First-principles data

According to r²SCAN with HSE06 band edges, Hf on Al's site in luzonite Ga3AlAs4 [P-43m] (an ordered alloy, with the pure elements as reservoirs) (remark: not checked against measurements) has a defect formation energy with EF halfway between the VBM and CBM of 0.97 eV and an energetically most favorable charge state, Fermi level halfway between VBM and CBM of 1 e.